Calculated properties

| Compound | Symmetry | Theory | Density of states within about 0.2 eV of the Fermi level [states/eV per atom] | Mean Fermi velocity [10⁵ m/s] |
|---|---|---|---|---|
| PtRh3 | Pmm2 | LDA | 1.758 | 3.213 |
| tungsten phosphide | I41md, tetragonal | HSE06 | 0.416 | 5.795 |